DFT results

| compound | system | method | remark | electronic reaction energy ΔEr [eV] | reaction free energy at 200 °C with each gas at 1 bar [eV] | reaction free energy at 300 °C with each gas at 1 bar [eV] | reaction free energy at 400 °C with each gas at 1 bar [eV] |
|---|---|---|---|---|---|---|---|
| the reaction Co(acac)2(g) + 2 SiH2Cl2(g) → CoSi2(s) + 3 C2H2(g) + 4 CO(g) + 4 H2(g) + 4 HCl(g) | acac: acetylacetonate | optB88-vdW//rev-vdW-DF2 | this method missed its lab check, putting depositions too far uphill | 14.68 | 5.08 | 3.39 | 1.68 |
| the reaction Mo3Si(s) + MoO2Br2(g) → MoBr2(s) + SiO2(s) + 3 Mo(s) | - | r2SCAN+rVV10//rev-vdW-DF2 | this method missed its lab check, putting depositions too far uphill | -4.28 | -3.05 | -2.82 | -2.59 |
| reaction MoOCl4(g) + 4/3 Al(CH3)3(g) → Mo(s) + 4/3 AlCl3(g) + CO(g) + 3/2 H2(g) + 3 CH3(g) | - | RPBE//rev-vdW-DF2 | this method missed its lab check, putting depositions too far uphill | 3.85 | 0.51 | -0.07 | -0.65 |
| the reaction Ru(C6H6)(tmm)(g) + 2 CH3OH(g) → Ru(s) + 5 C2H4(g) + 2 CO(g) | tmm: trimethylenemethane | rev-vdW-DF2 | this method missed its lab check, putting depositions too far uphill | 2.68 | -0.90 | -1.56 | -2.22 |
| reaction Ir(C2H4)2Cp(g) + 37/4 O2(g) → Ir(s) + C2H4(g) + 7 CO2(g) + 9/2 H2O(g) | - | optB88-vdW//rev-vdW-DF2 | this method missed its lab check, putting depositions too far uphill | -39.45 | -40.59 | -40.87 | -41.15 |
| reaction Ni(iPr-dad)2(g) + 4 SiH3Cl(g) → NiSi2(s) + 4 CH3C(CH2)NH2(g) + 2 SiCl2(g) + 2 C2H4(g) + 4 H2(g) | iPr-dad: 1,4-diisopropyl-1,4-diazabutadiene | rev-vdW-DF2 | this method missed its lab check, putting depositions too far uphill | 3.12 | -2.40 | -3.50 | -4.60 |
| reaction Rh(C2H4)2(acac)(g) + 19/4 O2(g) → Rh(s) + 2 C2H4(g) + 3 CO2(g) + 2 CO(g) + 7/2 H2O(g) | acac: acetylacetonate | r2SCAN+rVV10//rev-vdW-DF2 | this method missed its lab check, putting depositions too far uphill | -16.39 | -19.94 | -20.64 | -21.33 |
| reaction Ti(C6H6)2(g) + 3/2 [AlI3]2(g) + 9/2 H2(g) → Al3Ti(s) + 2 C6H6(g) + 9 HI(g) | - | optB88-vdW//rev-vdW-DF2 | this method missed its lab check, putting depositions too far uphill | 8.84 | 5.79 | 5.21 | 4.64 |
| reaction AlH3(N(CH3)3)(g) + RuO4(g) → RuAl(s) + 1/6 N(CH3)3(g) + 5/6 CH3NCH2(g) + 5/6 CO(g) + 19/6 H2O(g) | - | optB88-vdW//rev-vdW-DF2 | this method missed its lab check, putting depositions too far uphill | -4.61 | -6.73 | -7.19 | -7.65 |
| reaction Ru(acac)2(CO)2(g) + 6 Al(C2H5)3(g) → RuAl6(s) + 2 CH3CCC(CH3)O(g) + 11 C2H4(g) + 7 C2H6(g) + 2 CO(g) + H2(g) + 2 H2O(g) | acac: acetylacetonate | optB88-vdW//rev-vdW-DF2 | this method missed its lab check, putting depositions too far uphill | 9.09 | -3.71 | -6.15 | -8.54 |
| reaction Ru(acac)3(g) + SiH3CH3(g) → RuSi(s) + 2 CH2CCCCH2(g) + 6 CO(g) + 19/2 H2(g) | acac: acetylacetonate | r2SCAN+rVV10//rev-vdW-DF2 | this method missed its lab check, putting depositions too far uphill | 18.01 | 5.08 | 2.88 | 0.66 |
| the reaction 7/2 [AlH(CH3)2]2(g) + TiF4(g) → TiAl2(s) + 4 Al(CH3)2F(g) + AlH2(CH3)(g) + 5 CH4(g) | - | RPBE//rev-vdW-DF2 | this method missed its lab check, putting depositions too far uphill | -1.83 | -5.16 | -5.87 | -6.57 |
| reaction 4 Al(CH3)3(g) + 1/2 [ScI3]2(g) → Al3Sc(s) + AlI3(g) + 6 C2H6(g) | - | r2SCAN+rVV10//rev-vdW-DF2 | this method missed its lab check, putting depositions too far uphill | -3.42 | -3.09 | -3.11 | -3.11 |
| reaction RhH(PF3)4(g) + AlCl3(g) + H2(g) → RhAl(s) + 4 PF3(g) + 3 HCl(g) | - | rev-vdW-DF2 | this method missed its lab check, putting depositions too far uphill | 2.75 | -0.35 | -0.94 | -1.53 |
| reaction of gaseous Pt(CH2CHCH2)2 with 1/3 Si3H8(g) to give solid PtSi, 2 CH3CHCH2(g) and 1/3 H2(g) | - | r2SCAN+rVV10//rev-vdW-DF2 | this method missed its lab check, putting depositions too far uphill | -3.65 | -4.27 | -4.42 | -4.57 |